* Sn2SiGe3 (space group Cm): PET-MAD-S 1.6 (machine-learned potential) lowest zone-center optical phonon frequency (negative if imaginary) 64.47 cm⁻¹
* PdCo2FeN (space group P4/mmm, no. 123), [110]–[001] shear strain: +3.38%: HSE12s maximum site-projected spin moment 3.318 Bohr magnetons
* beta-Sn, uniaxial [001] strain of +0.5%: LDA+SOC average DOS within approximately ±0.2 eV of the Fermi level 0.460 states/eV per atom, mean magnitude of the group velocity on the Fermi surface 12.60 10⁵ m/s, E(ε) − E(0) 0.121 meV atom⁻¹, σ (uniaxial, tension positive) 0.389 GPa
* Zn3TeS2 (space group I212121, no. 24): PBEsol (remark: doubtful) static dielectric constant 18.4
* Ca2ZnO3 (space group C2/m): rigid-ion Morse (force field) (remark: without LO-TO splitting) highest optical phonon frequency at Γ 627 cm⁻¹
* Cu3Mg2Sb (space group P-3m1, no. 164): HISS+SOC theoretical band gap E_g 0.00 eV
* Ga2Cu2ScCa (space group P-3m1, no. 164): MACE-MPA-0 (machine-learned potential) mean atomic volume 19.0 Å^3/atom
* Bi2SiO5 (space group Cmc21), -3% uniaxial strain along [100], other dimensions held: PBEsol (remark: without LO-TO splitting) highest optical phonon frequency at Γ 1013 cm⁻¹
* MgNaAsO4 (space group I-4, no. 82), under 20 GPa: PBEsol lowest zone-center optical phonon frequency (negative if imaginary) 204.5 cm⁻¹, one-third of the trace of the high-frequency dielectric tensor 2.926, directionally averaged long-wavelength refractive index 1.711, Δn (n_e − n_o) -0.070
* Al4P3Sb (space group P3m1), on the lattice of Ga4P3Sb: r2SCAN lowest zone-center optical phonon frequency (negative if imaginary) 56.05 cm⁻¹
* CsZn4BiAs2 (space group P4/mmm), -1% uniaxial strain along [001]: r2SCAN average DOS within approximately ±0.2 eV of the Fermi level 0.067 states/eV per atom, E(ε) − E(0) 0.325 meV atom⁻¹, σ (uniaxial, tension positive) -0.427 GPa
* Au5In (space group C2/m): PBEsol theoretical band gap E_g 0.00 eV
* CuNO3 (space group R-3c): MS0 mean atomic volume 10.0 Å^3/atom
* Y10PN (space group P2/m, no. 10), (001) in-plane biaxial strain of +1%: HISS theoretical band gap E_g 0.00 eV
* Co3Ni2 (space group I4/mmm, no. 139): r2SCAN average DOS within approximately ±0.2 eV of the Fermi level 0.793 states/eV per atom, spin polarization P close to the Fermi level -66.39 %, elastic modulus C11 223.3 GPa, elastic modulus C12 237.1 GPa, elastic modulus C13 160.5 GPa, elastic modulus C33 333.6 GPa
* Pb2Cd2S3Se (space group R-3m): PBEsol ΔE_f -0.54 eV atom⁻¹